Calculated properties

| Compound | Space group | Case | Theory | Result |
|---|---|---|---|---|
| Ca2CuGa3Al4 | C222 | - | HSE06 | density of states N(E) averaged over approximately EF ± 0.4 eV 0.220 states/eV per atom |
| MoPd8(110) surface | I4/mmm | t_film = 5.8 Å | r2SCAN | density of states N(E) averaged over approximately EF ± 0.2 eV 0.757 states/eV per atom |
| LiAuP2 | C2/m | (010) surface, 14.5 Å film | PET-OMat-S (machine-learned potential) | surface energy 0.64 J m-2 |
| Ba2SnBi2 | Cc | Sr at the Ba position (7-fold site), substituted fraction x = 1/12 | HSE06 | substitution energy E_sub 0.31 eV |
| ZrPdSn(001) surface | Pnma | t_film = 11.8 Å | HSE12s | theoretical band gap 0.00 eV |
| CaPdPtAu4 | I-4m2 | - | r2SCAN | K0 135 GPa |
| tetragonal scheelite BVO | - | Ag at the Bi position, substituted fraction x = 1/4 | sX-LDA | theoretical widest band gap in the vicinity of the Fermi level 2.583 eV; theoretical energy gap between occupied and unoccupied states 0.727 eV |
| LaAu3As2 | P-1 | - | MS1 | density of states N(E) averaged over approximately EF ± 0.4 eV 0.198 states/eV per atom |